| Formula | Symmetry | System | Theory | Remark | Result |
|---|---|---|---|---|---|
| trigonal Cu₂ZrBi₂ | P3̄m1 | - | hybrid DFT (HSE06) | - | bulk modulus 33 GPa |
| rhombohedral CdRhF₆ | R3̄ | - | hybrid DFT (HSE06) | - | calculated band gap 2.2 eV |
| cubic V₃CrRu₄ | Im3̄m | - | WC | - | density of states within about 0.2 eV of the Fermi level 1.185 states/eV per atom; spin polarisation near the Fermi level 32.47 %; largest spin moment on one atom 2.327 μB |
| triclinic SnPbCl₄ | P1̄ | - | TM | doubtful: it includes the strain energy of another functional's geometry | energy of mixing from PbCl2 and SnCl2 in the P21/m structure 3.253 meV/atom |
| Be5MgS4Te2 | P3m1 | - | DFT (LDA) | - | electron effective mass 0.63 electron masses |
| tetragonal MoNi₂Al | P4/mmm | - | PET-OMat-S (machine-learned potential) | - | shear modulus (Hill average) 76.99 GPa; Young's modulus (Hill average) 203.3 GPa; elastic constant C11 285.4 GPa; elastic constant C12 113.8 GPa; elastic constant C13 169.9 GPa; elastic constant C33 218.3 GPa |
| rhombohedral aluminum monotelluride | R3m | at 4 gigapascals | rev-vdW-DF2 | - | lowest optical phonon at the zone centre (negative if imaginary) 50.97 cm⁻¹; mean lattice thermal conductivity at 300 K 9.568 W/(m K); lattice thermal conductivity across the c axis at 300 K 11.69 W/(m K); mean lattice thermal conductivity at 300 K with a single isotope of each element 10.19 W/(m K) |
| tetragonal ordered Sn₀.₂₅Ge₀.₇₅ | P4̄m2 | - | DFT (r2SCAN) | - | density of states within about 0.2 eV of the Fermi level 0.030 states/eV per atom |